Computed values

Q: What does r²SCAN give for TiV4C5 (R-3m)?
A: The shear elastic modulus is 226 GPa and the Young's modulus is 545 GPa.

Task: estimate the r2SCAN+rVV10 result for Fe2AlGe2 (P3m1).
Answer: shear elastic modulus 63 GPa and Young's modulus 156 GPa

Task: estimate the r²SCAN result for Na3BiSe3 (P2_13).
Answer: shear elastic modulus 12 GPa and Young's modulus 31 GPa

Q: What does r2SCAN+rVV10 give for rock-salt InSe (Fm-3m)?
A: The shear elastic modulus is 15 GPa and the Young's modulus is 42 GPa.

Task: estimate the r2SCAN+rVV10 result for MgBe4S5 (I-4).
Answer: shear elastic modulus 52 GPa and Young's modulus 130 GPa

Task: estimate the r²SCAN result for Re3B (R-3c).
Answer: shear elastic modulus 162 GPa and Young's modulus 422 GPa

Task: estimate the r²SCAN result for Sc2VC2 (P-3m1).
Answer: shear elastic modulus 68 GPa and Young's modulus 173 GPa

Q: What does r²SCAN give for CaHfSi2O7 (C2)?
A: The shear elastic modulus is 69 GPa and the Young's modulus is 180 GPa.

Q: What does r²SCAN give for CeHf2O6 (P-31m)?
A: The shear elastic modulus is 69 GPa and the Young's modulus is 183 GPa.

Q: What does r2SCAN+rVV10 give for Zn2CoS3 (I-4m2)?
A: The shear elastic modulus is 35 GPa and the Young's modulus is 92 GPa.

Q: What does r²SCAN give for LiBe (Fd-3m)?
A: The shear elastic modulus is 40 GPa and the Young's modulus is 95 GPa.

Q: What does r2SCAN+rVV10 give for Cs2CdGeTe4 (Pca2_1)?
A: The shear elastic modulus is 8 GPa and the Young's modulus is 22 GPa.